Calculated properties

FeIrMnGa [No. 216] by DFT-LDA -> density of electronic states g(E) within roughly 0.4 eV on either side of the Fermi level 1.160 states/eV per atom, spin polarization around the Fermi energy 14.09 %, largest on-site spin moment 2.355 Bohr magnetons
Ga₄Al₄ON₇ [No. 8], well-separated dopants by optB88-vdW -> computed largest energy gap near the Fermi level 2.120 eV, computed E_gap (HOMO-LUMO) 0.000 eV